PBEsol gives NdThGeP (space group I4<sub>1</sub>md) a ρ of 7.73 g/cm³ and a density of states at the Fermi level of 0.28 per eV per atom.
PBE predicts that triclinic AgMnF₆ (space group P1̄, no. 2) has an atomic volume of 14.0 A^3/atom.
PBE gives lanthanum cobalt boride (LaCo<sub>2</sub>B<sub>2</sub>) (space group I4/mmm) an atomic volume of 13.3 A^3/atom.
r2SCAN+U predicts that potassium chromium oxide (K<sub>3</sub>CrO<sub>4</sub>) (space group Pnma) (remark: the magnetic order is undecided) has a magnetic moment per atom of 0.00 μ_B/atom.
HSE06 gives LiLuS2 (space group R-3m) a magnetic moment per atom of 0.00 μ_B/atom.
r2SCAN+rVV10 gives Cs2PtPo2 (space group Cmc21) a ρ of 7.20 g/cm³, an energy relative to competing phases of 15 meV/atom, a crystal binding energy relative to isolated atoms of 3.29 eV per atom and a density of states at the Fermi level of 0.00 per eV per atom.
r²SCAN gives scandium cobalt beryllium boride (ScCo<sub>3</sub>BeB) (space group P6/mmm) (non-spin-polarized) a ρ of 6.28 g/cm³, a crystal binding energy relative to isolated atoms of 5.01 eV per atom and a density of states at the Fermi level of 0.789 per eV per atom.
DD-r2SCANH with spin-orbit coupling gives CaLa2TiO6 (space group P21/c) a calculated band-gap energy of 5.70 eV.